Simulation summary

Q: What does r²SCAN+SOC give for electrons in the conduction band of NaCl-type tin monotelluride (remark: The undoped crystal's own electrons and holes change the coefficient by 10 μV/K or more up to 10¹⁸ per cm³ at 300 K, up to 10¹⁹ at 600 K and up to 10²⁰ at 900 K, and the second set's often at heavier doping and lower temperature too. Those values, of which some even have their sign reversed, hang on the gap, and on giving electrons and holes the same relaxation time. r2SCAN usually makes a gap too narrow. HSE06 gives these bands a gap of 0.06 eV)?
A: The Seebeck coefficient at 600 K and a carrier concentration of 1e+18 cm⁻³ is 56 uV/K, the Seebeck coefficient at 600 K and a carrier concentration of 1e+19 cm⁻³ is -120 uV/K, the Seebeck coefficient at 600 K and a carrier concentration of 1e+20 cm⁻³ is -228 uV/K and the Seebeck coefficient at 600 K and a carrier concentration of 1e+21 cm⁻³ is -121 uV/K.

Task: estimate the DFT (r2SCAN) result for monoclinic NaInGe2O6 (C2/c, no. 15) (at a temperature of 300 K).
Answer: lattice thermal conductivity along the a axis 2.9 W/(m·K), LTC along the b-axis 2.8 W/(m·K) and phonon thermal conductivity parallel to c 4.7 W/(m·K)

Q: What does r²SCAN+SOC give for electrons in the conduction band of tetragonal Ag2MgSnSe4 (silver magnesium tin selenide) (I-4, no. 82) (remark: The undoped crystal's own electrons and holes change the coefficient by 10 μV/K or more up to 10¹⁸ per cm³ at 900 K, and the second set's often at heavier doping and lower temperature too. Those values hang on the gap, and on giving electrons and holes the same relaxation time. r2SCAN usually makes a gap too narrow. HSE06 gives these bands a gap of 1.27 eV)?
A: The max. power factor/τ (Seebeck magnitude ≥ 100 μV/K, T = 900 K) is 6.9 ×10¹⁰ W/(m K² s).

Q: What does r²SCAN+rVV10 give for orthorhombic ordered Mg0.5Zn0.5Te (Pmn21, no. 31) (at a temperature of 300 K)?
A: The frequency ω at which the normalized cumulative κL of 100 nm grains reaches 50% is 47 cm^-1 and the frequency ω at which the normalized cumulative κL of 100 nm grains reaches 90% is 88 cm^-1.

Task: estimate the DFT (r2SCAN) result for tetragonal Hf2NiRuSb2 (hafnium nickel ruthenium antimonide) (I-42d, no. 122) (at a temperature of 300 K).
Answer: frequency ω at which the normalized cumulative κL of 100 nm grains reaches 50% 78 cm^-1 and frequency ω at which the normalized cumulative κL of 100 nm grains reaches 90% 155 cm^-1

Q: What does r²SCAN+SOC give for electrons in the conduction band of triclinic Ca2MgAl2Si3O12 (P1, no. 1)?
A: The Seebeck coefficient at 600 K and a carrier concentration of 1e+18 cm⁻³ is -483 uV/K, the Seebeck coefficient at 600 K and a carrier concentration of 1e+19 cm⁻³ is -288 uV/K and the Seebeck coefficient at 600 K and a carrier concentration of 1e+20 cm⁻³ is -116 uV/K.

Q: What does DFT (r2SCAN) give for orthorhombic ordered Cd0.75Zn0.25O (Pmn21, no. 31)?
A: The one-dimensional rms displacement of Cd atoms at 298 K is 0.111 angstrom, the one-dimensional rms displacement of Zn atoms at 298 K is 0.099 angstrom and the one-dimensional rms displacement of O atoms at 298 K is 0.106 angstrom.

Q: What does r²SCAN+SOC give for electrons in the conduction band of tetragonal BeSiSb2 (I-42d, no. 122) (remark: The undoped crystal's own electrons and holes change the coefficient by 10 μV/K or more up to 10¹⁸ per cm³ at 600 K and up to 10¹⁹ at 900 K, and the second set's often at heavier doping and lower temperature too. Those values, of which some even have their sign reversed, hang on the gap, and on giving electrons and holes the same relaxation time. r2SCAN usually makes a gap too narrow. HSE06 gives these bands a gap of 0.73 eV)?
A: The max. power factor/τ (Seebeck magnitude ≥ 100 μV/K, T = 300 K) is 5.1 ×10¹⁰ W/(m K² s) and the max. power factor/τ (Seebeck magnitude ≥ 100 μV/K, T = 600 K) is 21 ×10¹⁰ W/(m K² s).

Task: estimate the DFT (r2SCAN) result for orthorhombic ordered Hf0.25Ti0.75N (Cmmm, no. 65).
Answer: Hf-projected ⟨ωph⟩ 156 cm^-1, Ti-projected ⟨ωph⟩ 235 cm^-1 and N-projected ⟨ωph⟩ 521 cm^-1

Q: What does DFT (r2SCAN) give for monoclinic KGd(CO3)2 (C2/c, no. 15)?
A: The one-dimensional rms displacement of K atoms at 0 K is 0.063 angstrom, the one-dimensional rms displacement of Gd atoms at 0 K is 0.033 angstrom, the one-dimensional rms displacement of C atoms at 0 K is 0.054 angstrom and the one-dimensional rms displacement of O atoms at 0 K is 0.068 angstrom.

Task: estimate the HSE06+SOC result for electrons in Cs4Sb2O5 (Cm).
Answer: Seebeck coefficient at room temperature and a carrier concentration of 1e+18 cm⁻³ -587 uV/K, Seebeck coefficient at room temperature and a carrier concentration of 1e+19 cm⁻³ -391 uV/K, Seebeck coefficient at room temperature and a carrier concentration of 1e+20 cm⁻³ -213 uV/K and Seebeck coefficient at room temperature and a carrier concentration of 1e+21 cm⁻³ -90 uV/K

Task: estimate the r²SCAN+rVV10 result for CdI2-type magnesium diiodide (P-3m1, no. 164).
Answer: Mg-projected ⟨ωph⟩ 193 cm^-1 and I-projected ⟨ωph⟩ 80 cm^-1